Ag₂ZrTeO₆ in No. 148 was studied in DFT-HSE06, where its calculated band gap equals 3.45 eV. C₁₅H₁₅F₃N₂O₂S in No. 2 was studied in DFT-HSE06, where its calculated band gap equals 3.76 eV. Within DFT-HSE06, FrCeCdTe₃ in No. 63 is found to have a calculated band gap of 2.44 eV. Rb₃K(O₂)₃ in No. 15 was studied in DFT-HSE06, where its calculated band gap equals 0.00 eV. CsAs₂Se₃ in No. 62 was studied in DFT-HSE06, where its calculated band gap equals 2.08 eV. TlPu2F8 in C2/m was studied in DFT-r2SCAN, where its calculated band gap equals 0.00 eV. YW₄O₁₂ in No. 69 was studied in DFT-HSE06, where its calculated band gap equals 0.00 eV. Within DFT-r2SCAN, ZrTaSi in No. 62 is found to have a calculated band gap of 0.00 eV. Cu₂GeF₆ in No. 136 was studied in DFT-r2SCAN, where its calculated band gap equals 0.00 eV. Li2Cu2Br5 in P-1 was studied in r2SCAN+rVV10, where its calculated band gap equals 0.26 eV. SnVBr₄ in No. 10 was studied in DFT-HSE06, where its calculated band gap equals 2.69 eV. Nd₂NCl₂F in No. 72 was studied in DFT-HSE06 (remark: 4f levels left out), where its calculated band gap equals 3.65 eV. MgAlVS₄ in No. 74 was studied in DFT-HSE06, where its calculated band gap equals 1.69 eV. Within DFT-HSE06, indium antimonide (InSb) is found to have a calculated band gap of 0.37 eV. As measured, InSb (F-43m) has a band gap of 0.18 eV (sphalerite, at Γ). SrBe₂MnF₈ in No. 12 was studied in DFT-HSE06, where its calculated band gap equals 5.94 eV. Within DFT-HSE06, Y₂Sc₂Sn₂C in No. 139 is found to have a calculated band gap of 0.00 eV. UTa₃O₁₀ in No. 70 was studied in DFT-HSE06, where its calculated band gap equals 3.26 eV. KBaPaO4 in I4mm was studied in DFT-HSE06, where its calculated band gap equals 5.19 eV. NiPdTe3 in Pm was studied in DFT-HSE06, where its calculated band gap equals 0.00 eV. Within DFT-r2SCAN, Na₃Ce₃TiS₈ in No. 166 is found to have a calculated band gap of 0.00 eV. K₂LaPaS₄ in No. 10 was studied in r2SCAN+rVV10, where its calculated band gap equals 0.00 eV. Within DFT-HSE06, Cs3Ag2CuF9 in P-3m1 is found to have a calculated band gap of 0.00 eV. Within DFT-HSE06, rubidium hexachloroplumbate (Rb₂PbCl₆) in No. 225 is found to have a calculated band gap of 2.29 eV. Y₂H₂TeSe in No. 164 was studied in DFT-HSE06, where its calculated band gap equals 2.43 eV. Within DFT-r2SCAN, Zr₂Cu₂Ag in No. 127 is found to have a calculated band gap of 0.00 eV. Within DFT-HSE06, Cs₂GdYO₄ in No. 164 is found to have a calculated band gap of 4.20 eV. Within DFT-HSE06, Tl2CuBr4 in P4/mmm is found to have a calculated band gap of 1.71 eV. Within r2SCAN+rVV10, BaSrAs in P21/m is found to have a calculated band gap of 0.00 eV. Li3Mg2BrO6 in C2/m was studied in DFT-HSE06, where its calculated band gap equals 3.44 eV. Within DFT-HSE06, Ce2NpHfN6 in P21/c is found to have a calculated band gap of 2.05 eV. Ag₃IrCl₂F₆ in No. 12 was studied in DFT-r2SCAN, where its calculated band gap equals 0.00 eV. Within r2SCAN+rVV10, RbCdRuCl₆ in No. 5 is found to have a calculated band gap of 0.59 eV.